Computed values

With PBEsol, we obtain for MnAg [R-3m] (remark: not the ground state) a near-Fermi-level density of states (DOS, window half-width ≈ 0.2 eV) of 0.807 states/eV per atom, a mean Fermi velocity ⟨v_F⟩ of 3.915 10⁵ m/s, a spin polarisation near the Fermi level of -54.81 % and a maximum local spin moment of 3.469 μ_B.

Calculations on Sn₂CGe [P6₃mc] ((0001)-plane biaxial strain: -1%) with r2SCAN yield a near-Fermi-level density of states (DOS, window half-width ≈ 0.2 eV) of 0.198 states/eV per atom.